DFT results

Formula, Symmetry, Case, Theory, Remark, Result, experiment
3R-gallium selenide, -, -1.2% equibiaxial strain in (0001), r2SCAN+D3(BJ), -, hole effective mass mh* harmonically averaged over directions 0.336 m_0; strain energy 3.021 meV per atom; average in-plane stress (tensile positive) -1.604 GPa, "GaSe (phase not stated): hole mass = 0.5 m_e (density-of-states, approximate value, p-type, Hall constant)"
ordered CuI0.25Cl0.75, #215, -2% equibiaxial strain in (111), DFT (r2SCAN), -, hole effective mass mh* harmonically averaged over directions 0.839 m_0; strain energy 3.956 meV per atom; average in-plane stress (tensile positive) -1.337 GPa, -
lanthanum yttrium aluminum oxide (LaYAl2O6), #164, using the LaScAl2O6 cell parameters, SCAN, -, hole effective mass mh* harmonically averaged over directions 1.737 m_0, -
mercury zinc sulfide (HgZn2S3), #156, +1% equibiaxial strain in (0001), DFT (PBEsol), -, hole effective mass mh* harmonically averaged over directions 0.298 m_0; strain energy 1.335 meV per atom; average in-plane stress (tensile positive) 1.135 GPa, -
MgSnO2, P4mm, -, PBE+D3(BJ), -, hole effective mass mh* harmonically averaged over directions 1.618 m_0, -
strontium hafnium titanium oxide (Sr2HfTiO6), #38, -2% axial strain in the [010] direction, DFT (PBE), doubtful, hole effective mass mh* harmonically averaged over directions 1.536 m_0, -
YSc2Al3N6, C2/m, -, DFT (PBEsol), -, hole effective mass mh* harmonically averaged over directions 0.272 m_0, -
copper indium aluminum oxide (Cu4In3AlO8), #10, -, DFT (PBEsol), doubtful, hole effective mass mh* harmonically averaged over directions 3.162 m_0, -
potassium lanthanum hafnium oxide (KLaHf2O6), #38, -, DFT (PBE), -, hole effective mass mh* harmonically averaged over directions 1.295 m_0, -
scandium chloride (ScCl3), -, "sheet, using the FeCl3 cell parameters", DFT (r2SCAN), -, hole effective mass mh* harmonically averaged over directions 0.780 m_0, -
NaZnVO4, Cmcm, -, rev-vdW-DF2, doubtful, hole effective mass mh* harmonically averaged over directions 2.977 m_0, -
HfZrF8, P2, -, DFT (PBE), doubtful, hole effective mass mh* harmonically averaged over directions 2.931 m_0, -
Ga2AlBN4, Pm, -, rSCAN, doubtful, hole effective mass mh* harmonically averaged over directions 0.564 m_0, -
Pb5SSe2Te2, #160, -, LAK, -, hole effective mass mh* harmonically averaged over directions 0.138 m_0, -
TiSi6C7, R3m, +1.5% uniaxial strain along [0001], GFN1-xTB (tight binding), -, hole effective mass mh* harmonically averaged over directions 1.244 m_0; strain energy 2.655 meV per atom; uniaxial tensile stress (negative in compression) 5.013 GPa, -
TiSiC2, #160, -, optB88-vdW, -, hole effective mass mh* harmonically averaged over directions 1.417 m_0, -
ordered Ga0.5Al0.5P, #160, shear strain of +3.6% between the [0001] and [1-100] directions, GLLB-SC, -, hole effective mass mh* harmonically averaged over directions 0.325 m_0, -
TiSiO4, Pnc2, -, DFT (LDA), -, hole effective mass mh* harmonically averaged over directions 1.442 m_0, -
Cd2Zn2S3Se, #156, -, DFT (PBEsol), -, hole effective mass mh* harmonically averaged over directions 0.338 m_0; modulus of rigidity (Hill average) 22.07 GPa; isotropic Young's modulus in the Voigt–Reuss–Hill (VRH) scheme 59.39 GPa; elastic stiffness c11 90.46 GPa; elastic stiffness c12 49.13 GPa, -
LiLaSb2O7, #119, -, DFT (LDA), doubtful: the gap is so narrow that the bands may be inverted, hole effective mass mh* harmonically averaged over directions 4.659 m_0, -
magnesium aluminum nitride (MgAl2N2), #166, -, PBE+D3, -, hole effective mass mh* harmonically averaged over directions 0.676 m_0, -
sodium lanthanum yttrium oxide (Na2LaYO4), #12, -1% axial strain in the [100] direction, DFT (PBEsol), -, hole effective mass mh* harmonically averaged over directions 1.429 m_0; strain energy 0.414 meV per atom; uniaxial tensile stress (negative in compression) -0.901 GPa, -
ordered Ga1.5Al0.5O3, #8, shear strain of +2.25% between the [100] and [010] directions, DFT (PBEsol), doubtful: the differences between the cells may be largely numerical noise or rounding, hole effective mass mh* harmonically averaged over directions 3.229 m_0, -
cubic barium titanate, #221, "(001) biaxial strain, ε∥ = +3%, ε⊥ = 0", DFT (PBEsol), doubtful, hole effective mass mh* harmonically averaged over directions 1.191 m_0, -